Calculated properties

* [Ta(O2)3(H2O)2]- (solvent: water), dodecahedral, singlet, ligand bound by 6 O; ligand, in any protonation state: peroxide: B3LYP-D4/C-PCM with 12 explicit outer waters mean Ta–O_ligand bond distance 2.020 Å, mean Ta–O(water) bond distance 2.221 Å, number of H-bonds donated by the solute to the outer waters 4, number of hydrogen bonds donated to the solute by outer-shell water molecules 7
* [Ta(SO3)(OH)3(H2O)](aq), octahedral, singlet, ligand bound by 2 O; ligand, in any protonation state: sulfite: B3LYP-D4/C-PCM with 12 explicit outer waters mean Ta–O_ligand bond distance 2.117 Å, mean Ta–OH bond distance 1.895 Å, mean Ta–O(water) bond distance 2.254 Å, number of H-bonds donated by the solute to the outer waters 5, number of hydrogen bonds donated to the solute by outer-shell water molecules 5